DFT results

## near-interfacial germanium vacancy in a SiO₂/Si₀.₇₅Ge₀.₂₅ heterostructure ((110) orientation, Si₀.₇₅Ge₀.₂₅ strained to match Si), 2.8 Å into the Si0.75Ge0.25 from interface 1, at a site bonded to 4 Si
DFT-HSE06 results
remark: one site in one model; one charge is only metastable; the defect moves or rebonds away from this site; includes a wider rearrangement of the stack; not converged with the cell's size; this method missed its lab check
+2/0 CTL relative to the Si₀.₇₅Ge₀.₂₅ VBM: -0.31 eV
depth of the (+2/0) level below the Si₀.₇₅Ge₀.₂₅ conduction band minimum: 1.21 eV
trap energy E_T − E_V for the +2/0 transition, with respect to the a-SiO₂ valence band: 3.50 eV
CTL (+2/0) depth below the a-SiO₂ CBM: 3.97 eV